Computed values

Q: What does rev-vdW-DF2 give for solid Ga2(C2H7N2)2H4 (C2H7N2 has SMILES CN(C)[NH-]) (molecular crystal, space group Cc, 2 formula units per primitive cell)?
A: The d_avg(Ga–N) is 2.028 Å, the shortest intermolecular N···H distance is 2.12 Å, the shortest intermolecular C···H distance is 2.74 Å, the shortest H···H contact between neighboring molecules is 2.21 Å and the shortest Ga···Ga contact between neighboring molecules is 4.07 Å.

Q: What does harmonic transition-state theory on rev-vdW-DF2 give for scission of chemisorbed SiH2F2 into adsorbed SiHF2 and adsorbed H on CsCl-type RuSi(110) with Ru/Si termination (remark: this method missed its lab check on barriers; it probably has a faster way to split)?
A: The log10 k_fwd (s⁻¹) at 200 °C is 10.2, the log10 k_fwd (s⁻¹) at 300 °C is 10.8, the log10 k_fwd (s⁻¹) at 400 °C is 11.3, the log10 of the reverse rate coefficient in s⁻¹ per surface site at 300 °C, for unit coverages of the reacting species is 10.4 and the log₁₀ of the surface reaction probability per collision from the gas phase at 300 °C is 0.0.